formula, system, method, remark, "300 °C reverse rate constant per site at unit coverages, log10(k/s⁻¹)"
decomposition of surface-bound SiI₃CH₃ to surface-bound SiI₂CH₃ and iodine adatom on Mo(110), -, harmonic transition-state theory on r2SCAN+rVV10//rev-vdW-DF2, "the same calculation in rev-vdW-DF2 missed its lab check on barriers; it probably has a faster way to split; no saddle, as the path falls straight to the products; a reactant or product has no intact minimum; further bonds break past the saddle", -9.7
the reaction CH2CH2I* → CH2CHI* + H* on Rh(111), -, harmonic transition-state theory on optB88-vdW//rev-vdW-DF2, "the same calculation in rev-vdW-DF2 missed its lab check on barriers; only an estimate, as no saddle converged; a reactant or product has no intact minimum", 8.6
SiH* dissociation into H* and Si* on F-covered Ru(0001) (11.8 F atoms nm⁻²), simulation cell of 1.02 nm² in the surface plane, harmonic transition-state theory on rev-vdW-DF2, "this method missed its lab check on clean surfaces' barriers; only an estimate, as no saddle converged", 9.9
reaction MoH2Cp2* → MoH2(Cp)* + (Cp)* on Si-terminated tetragonal MoSi2(112), -, harmonic transition-state theory on rev-vdW-DF2, this method missed its lab check on barriers; the surface itself rearranges; DFT didn't follow the whole path, -8.5
the reaction Ti(cyclo[CCHCHCHCH])(Cp)* → Ti(Cp)* + cyclo[CCHCHCHCH]* on Si-terminated C54-TiSi2(111), -, harmonic transition-state theory on r2SCAN+rVV10//rev-vdW-DF2, the same calculation in rev-vdW-DF2 missed its lab check on barriers; the surface itself rearranges, 4.2
elementary step AlH(CH₃)₂Cl* + Ti(CH₃)Cl₂* → Al(CH₃)₂Cl* + TiH(CH₃)Cl₂* on the Al-terminated (110) surface of γ-TiAl, -, harmonic transition-state theory on r2SCAN+rVV10//rev-vdW-DF2, "the same calculation in rev-vdW-DF2 missed its lab check on barriers; the saddle is only one stage's, and another may be higher; the barrier may be far too high, as the path may not begin at the reactant's lowest pose; the path may not begin at the reactant's pose; DFT didn't follow the whole path; the slab's lower magnetic state isn't used", 5.0
bond cleavage in Mo(NH₃)(OH)* yielding Mo(NH₂)(OH)* and H* on the Mo/N-terminated (001) facet of β-phase Mo₂N, -, harmonic transition-state theory on r2SCAN+rVV10//rev-vdW-DF2, the same calculation in rev-vdW-DF2 missed its lab check on barriers; the program warned about an electronic state, -3.3
"NiSi(010) surface step SiH₂I₂(ad) → SiHI₂(ad) + H(ad) (Ni/Si-terminated, cell edges b < a < c)", -, harmonic transition-state theory on rev-vdW-DF2, this method missed its lab check on barriers; a bond is so stretched that an adsorbate may be little more than its pieces, 6.6